Simulation summary

Q: What does r2SCAN give for Zr₂Pt₂In in P4/mbm?
A: The enthalpy of formation is -1.05 eV/atom.

Q: What does r2SCAN+rVV10 give for CsZr2P3 in P-3m1?
A: The enthalpy of formation is -1.15 eV/atom.